Crystal  Symmetry  System  Theory  Remark  Workfunction [eV]
SrIr2Si2  -  (100)-oriented slab, about 8 Å thick (on the ordered crystal's own axes)  HISS  -  3.75
MgHfZrZn  P4mm  (110) surface, 4.4 Å film  hybrid DFT (HSE06)  -  3.59
Sc2Pt4AlGe  Amm2  (010) surface, 8.8 Å film  v2-sregTM  -  4.11
HfTiPdCu  P4mm  (110) surface, 9.1 Å film  DFT-PBEsol  -  4.34
Ag5Cu3  R3m  (11-20) surface, 4.2 Å film  DFT-PBEsol  -  4.37
IrNi4  -  (100)-oriented slab, about 8 Å thick ({310} on the underlying cubic axes), with Fe for the outermost Ni  vdW-DF-cx  -  4.17
Nb4VGa3 (101) surface  I4/mcm  11.1 Å film  hybrid DFT (HSE06)  -  3.94
IrCu (100) surface  P4/nmm  10.8 Å film  hybrid DFT (HSE06)  -  4.83
Rh2Ni3 (10-11) surface  R-3m  4.5 Å film  hybrid DFT (HSE06)  doubtful  4.47
MnAu2Ag6  C2/m  (001) surface, 12.1 Å film  r2SCAN+rVV10  -  4.33
BaCoSi2 (100) surface  Pmmn  7.7 Å film  vdW-DF3-opt1  -  3.14
AgAl (110) surface  P4/mmm  10.1 Å film  hybrid DFT (HSE06)  -  4.32
ScAuAg (110) surface  I4mm  7.4 Å film  DFT (r2SCAN)  -  4.11
PtBi2 (100) surface  Pnnm  11.2 Å film  DFT (r2SCAN)  -  4.40
RuIn3  -  (100)-oriented slab, about 7 Å thick  DFT (r2SCAN)  doubtful  4.07
Ag4Zn5Al  P4/mmm  (110) surface, 3.9 Å film  DFT (r2SCAN)  -  4.33